BeAg2SnSe4 (I-42m, no. 121) (-1% biaxial strain in the (001) plane) was studied in r2SCAN meta-GGA, where its elastic strain energy equals 1.068 meV atom⁻¹ and its average in-plane stress (tensile positive) equals -0.685 GPa.
Within PET-OMat-S (machine-learned potential), WCo7 (Fm-3m) (+2% biaxial strain in the (001) plane, other dimensions held) is found to have an elastic strain energy of 11.44 meV atom⁻¹ and an average in-plane stress (tensile positive) of 7.725 GPa.
Within SevenNet-0 (machine-learned potential), SbInF6 (R-3, no. 148) (-2.25% biaxial strain in the (0001) plane) (remark: doubtful: it relaxed to a cell whose proportions differ from the given one's by over 8%) is found to have an elastic strain energy of 0.569 meV atom⁻¹ and an average in-plane stress (tensile positive) of -0.196 GPa.
Within r2SCAN meta-GGA, KInS2 (Pna21, no. 33) (+2% biaxial strain in the (100) plane) is found to have an elastic strain energy of 4.471 meV atom⁻¹ and an average in-plane stress (tensile positive) of 1.267 GPa.
Ca4Bi4O8IBr3 (Cm, no. 8) (-1% biaxial strain in the (010) plane) was studied in MACE-MPA-0 (machine-learned potential), where its elastic strain energy equals 1.335 meV atom⁻¹ and its average in-plane stress (tensile positive) equals -1.014 GPa.
Co4Pt3Mn2 (C2/m, no. 12) (-1.2% biaxial strain in the (001) plane) was studied in PET-OMat-S (machine-learned potential), where its elastic strain energy equals 1.658 meV atom⁻¹ and its average in-plane stress (tensile positive) equals -1.675 GPa.
Ta4Pt5Pd (P4/mmm, no. 123) (+1.5% uniaxial strain along [100]) was studied in r2SCAN meta-GGA (remark: doubtful), where its elastic strain energy equals 3.375 meV atom⁻¹.
Within PET-MAD-S 1.6 (machine-learned potential), L12 Pt3Sn (Pm-3m) (+1.8% shear strain between [110] and [001]) is found to have an elastic strain energy of 1.092 meV atom⁻¹ and a τ_shear of 1.204 GPa.
HgAsSb (P3m1, no. 156) (+2% biaxial strain in the (0001) plane, other dimensions held) was studied in HSE06 hybrid DFT (remark: doubtful: a control may not isolate what it is meant to, or may not be quite as described), where its elastic strain energy equals 3.075 meV atom⁻¹ and its average in-plane stress (tensile positive) equals 0.162 GPa.
Within rev-vdW-DF2, Bi2Sb2STe5 (P2/m, no. 10) (+1% biaxial strain in the (001) plane) is found to have an elastic strain energy of 1.295 meV atom⁻¹ and an average in-plane stress (tensile positive) of 0.609 GPa.
CaK2Se2 (P-3m1, no. 164) (-0.8% biaxial strain in the (10-10) plane) was studied in DFT-LDA, where its elastic strain energy equals 0.498 meV atom⁻¹ and its average in-plane stress (tensile positive) equals -0.344 GPa.
Within MACE-MPA-0 (machine-learned potential), Hf4Ti2SiGe3 (Amm2, no. 38) (+2.4% uniaxial strain along [100]) is found to have an elastic strain energy of 4.572 meV atom⁻¹ and a σ_uniaxial (tensile > 0) of 3.437 GPa.